Calculated properties

Crystal & Symmetry & Theory & Result \\
\hline
Y$_{5}$RuIr$_{2}$ & Pbam, no. 55 & DFT-r2SCAN & imaginary part of the interband dielectric function at 3 eV 16; imaginary part of the interband dielectric function at 5 eV 7.0 \\
VRu$_{5}$Ga$_{4}$ & P4/mmm, no. 123 & DFT-r2SCAN & imaginary part of the interband dielectric function at 0.5 eV 53; imaginary part of the interband dielectric function at 0.75 eV 40; imaginary part of the interband dielectric function at 1 eV 27; imaginary part of the interband dielectric function at 1.25 eV 17; imaginary part of the interband dielectric function at 1.5 eV 18; imaginary part of the interband dielectric function at 2 eV 18 \\